First-principles data

We ran DFT-r2SCAN on CoPt4 (R-3m) and found that its density of states at the Fermi level with spin-orbit coupling is 1.16 per eV per atom and its cohesive energy with SOC is 5.09 eV per atom. We ran DFT-HSE06 on MgGe2Br6 (C2/m) and found that its calculated Eg (direct) is 3.46 eV and its calculated band gap with SOC is 3.26 eV. When AcAuSbH (P3m1) is calculated with DFT-r2SCAN, the calculated bandgap is 0.21 eV. We ran DFT-r2SCAN on Sr2MgAg4Ge3 (P-4m2) and found that its magnitude of e²qQ/h at the Mg site is 2.84 MHz and its maximum magnesium nuclear quadrupole resonance (NQR) frequency is 0.851 MHz. When Sr13Al6Si8O (C2/m) is calculated with DFT-r2SCAN, the DOS(EF) is 0.23 per eV per atom. When HfZrMnCo (F-43m) is calculated with DFT-r2SCAN, the plasma frequency ωp is 3.59 eV, the vF,rms is 4.52 ×10⁵ m/s and the ρ0 × λ is 18.7 ×10⁻¹⁶ Ω m². We ran DFT-r2SCAN on Lu2TiO5 (C2/c) and found that its Pugh's ratio B/G is 2.48, its P-wave velocity VP is 5.63 km/s, its transverse wave speed cT is 2.88 km/s, its average sound velocity is 3.23 km/s, its TD is 414 K and its minimum lattice contribution to the thermal conductivity is 1.2 W/m·K. When Sc4C2BiP (P-6m2) is calculated with DFT-r2SCAN (remark: metallic, and in good metals electrons carry most of the heat), the Pugh's ratio B/G is 1.76, the P-wave velocity VP is 5.76 km/s, the transverse wave speed cT is 3.28 km/s, the average sound velocity is 3.64 km/s, the TD is 418 K and the minimum lattice contribution to the thermal conductivity is 1.0 W/m·K. We ran DFT-r2SCAN on Mg4AgSn (C2/c) and found that its density of states at the Fermi level with spin-orbit coupling is 0.34 per eV per atom. When Sr2VN3 (Cmcm) is calculated with DFT-HSE06, the calculated Eg (direct) is 1.92 eV and the calculated band gap with SOC is 1.79 eV. When Hg3SiS2F6 (P-3m1) is calculated with r2SCAN + SOC, the valence-band spin splitting is 0.00 meV, the VB spin-splitting coefficient α is 0.00 eV Å, the conduction band spin-splitting energy is 0.00 meV and the k-linear conduction-band spin-splitting coefficient is 0.00 eV Å. When AlHCl4 (C2/c) is calculated with r2SCAN+rVV10, the calculated bandgap is 5.95 eV. When CrCo2GaC (P4/mmm) is calculated with DFT-r2SCAN, the volume-normalized absorption cross section of a small nanosphere in water (400–700 nm) is 14 μm²/μm³ and the volume-normalized absorption cross section of a small nanosphere in water (700–1350 nm) is 4.5 μm²/μm³. When Na2AgSnCl6 (R3) is calculated with r2SCAN+rVV10, the average partial charge on sodium by Bader partitioning is 0.89 e, the average partial charge on silver by Bader partitioning is 0.67 e, the average partial charge on tin by Bader partitioning is 1.63 e and the average partial charge on chlorine by Bader partitioning is -0.68 e. When Hf2Ni2Pd (P4/mbm) is calculated with DFT-r2SCAN, the real part of the dielectric constant at a wavelength of 633 nm is -1.6 and the imaginary part of the dielectric function at 633 nm is 16. When K3Sc(PO4)2 (P-3) is calculated with DFT-r2SCAN, the electron eff. mass (ab plane) is 2.2 mₑ and the me* along c is 14 mₑ. When NaTlPuBr6 (P-31c) is calculated with r2SCAN+rVV10, the calculated Eg (direct) is 0.50 eV and the calculated band gap with SOC is 0.59 eV. When Y6GeSi2Te3 (C2/m) is calculated with r2SCAN+rVV10, the imaginary part of the interband dielectric function at 0.5 eV is 9.4, the imaginary part of the interband dielectric function at 0.75 eV is 11, the imaginary part of the interband dielectric function at 1 eV is 13, the imaginary part of the interband dielectric function at 1.25 eV is 14, the imaginary part of the interband dielectric function at 1.5 eV is 14 and the imaginary part of the interband dielectric function at 2 eV is 11. When Zr2Nb2Pd (I4/mmm) is calculated with DFT-r2SCAN, the distance between nearest niobium atoms is 2.82 angstrom and the closest Zr–Pd contact distance is 2.91 angstrom. When TlPbMnCl6 (P1) is calculated with r2SCAN+U+rVV10 shifted to the HSE06 gap, the refractive index at 589 nm for light polarized at 49° to a is 1.98, the refractive index at 589 nm for light polarized at 46° to a is 2.44 and the n (λ = 589 nm, E at 27° to b) is 2.59. When Sr5FeTi4O15 (C2/m) is calculated with r2SCAN+U, the hole mass 20° off the ab-plane normal is 1.7 mₑ, the mh* along b is 1.8 mₑ and the effective mass of holes at 20° to the a-axis is 18 mₑ. When Tl4AlF7 (C2/m) is calculated with r2SCAN+rVV10, the 6s-projected electron count per Tl site in the occupied bands is 1.7, the centroid of the occupied Tl 6s PDOS (E_VBM = 0) is -2.43 eV, the 6p-projected electron count per Tl site in the occupied bands is 0.6, the centroid of the occupied Tl 6p PDOS (E_VBM = 0) is -2.96 eV, the 3p-projected electron count per Al site in the occupied bands is 0.6 and the centroid of the occupied Al 3p PDOS (E_VBM = 0) is -5.15 eV. When SrRhTeO6 (P312) is calculated with DFT-r2SCAN, the electric field gradient (EFG) Vzz at tellurium nuclei is 9.11 ×10²¹ V/m², the quadrupole asymmetry parameter for tellurium is 0.17, the electric field gradient (EFG) Vzz at oxygen nuclei is -11.5 ×10²¹ V/m², the quadrupole asymmetry parameter for oxygen is 0.74, the magnitude of e²qQ/h at the O site is 7.13 MHz and the maximum oxygen nuclear quadrupole resonance (NQR) frequency is 1.97 MHz. We ran r2SCAN+U+rVV10 on TlFeCl3 (C2/m) and found that its mh* along b is 24 mₑ and its hole effective mass at 28° from [10−1] is 41 mₑ. We ran DFT-r2SCAN on Nb2Co3Ir3 (Pmmm) and found that its largest sphere-integrated spin magnetic moment is 1.48 μB. We ran DFT-r2SCAN on Sc3Ir4Ga (Pmmm) and found that its elastic stiffness constant C11 is 259 GPa, its elastic stiffness constant C12 is 158 GPa, its elastic stiffness constant C13 is 155 GPa, its elastic stiffness constant C22 is 296 GPa, its elastic stiffness constant C23 is 124 GPa and its elastic stiffness constant C33 is 312 GPa. When CaZn2P2 (P-3m1) is calculated with DFT-HSE06, the calculated bandgap is 1.52 eV. We ran DFT-r2SCAN on GdO2 (C2/m) and found that its Pugh's ratio B/G is 2.57, its P-wave velocity VP is 5.41 km/s, its transverse wave speed cT is 2.74 km/s, its average sound velocity is 3.07 km/s, its TD is 384 K and its minimum lattice contribution to the thermal conductivity is 1.1 W/m·K. We ran r2SCAN+rVV10 on C12H9ClN2O (P-1) and found that its magnitude of e²qQ/h at the Cl site is 67.8 MHz and its maximum chlorine nuclear quadrupole resonance (NQR) frequency is 33.9 MHz. We ran DFT-r2SCAN on BaPd3As (P4/nmm) and found that its imaginary part of the interband dielectric function at 0.5 eV is 37, its imaginary part of the interband dielectric function at 0.75 eV is 19, its imaginary part of the interband dielectric function at 1 eV is 14, its imaginary part of the interband dielectric function at 1.25 eV is 15, its imaginary part of the interband dielectric function at 1.5 eV is 18 and its imaginary part of the interband dielectric function at 2 eV is 18. We ran DFT-r2SCAN on La2Mo2C3 (C2/m) and found that its PDOS(EF) of lanthanum 5d orbitals per eV per atom of La is 0.27, its PDOS(EF) of lanthanum 4f orbitals per eV per atom of La is 0.070, its PDOS(EF) of molybdenum 4d orbitals per eV per atom of Mo is 0.53 and its PDOS(EF) of carbon 2p orbitals per eV per atom of C is 0.12. When Sr3CaRh (C2/m) is calculated with DFT-r2SCAN, the closest Ca–Rh contact distance is 2.78 angstrom and the closest Sr–Rh contact distance is 2.93 angstrom.